Calculations on substitutional P on the Sc sublattice at the Σ3 (112)/[1-10] STGB in L1_2 Al3Sc (substituted for Sc where the boundary is most open, one solute atom per 1.64 nm² of grain boundary) with r2SCAN (remark: not checked against measurements; the solute relaxes over 1 Å off that site) yield a solute binding energy relative to a substitutional site in bulk Al3Sc, negative if bound of -2.06 eV.